Simulation summary

We ran GGA-PBEsol on a neutral B interstitial in PuOsB4 (space group Cmmm) (24-atom cell, from the pure elements) (remark: not the ground state) and found that its formation energy E_f is 3.40 eV. We ran HSE on HfVAu4(110) surface (space group P4/mmm, No. 123) (9.8-Å-thick slab) (remark: doubtful) and found that its WF is 4.56 eV. We ran r2SCAN+rVV10 on Ta substituting for Mo (site 1 of 2) in α-NiMoO4 (space group C2/m) (1 in 4) and found that its energy of substitution is -1.33 eV. When Li substituting for Au (site 1 of 4) in Au4CuInSn6 (space group R3) (1 in 8) is calculated with MACE-MPA-0 (machine-learned potential), the energy of substitution is -0.20 eV.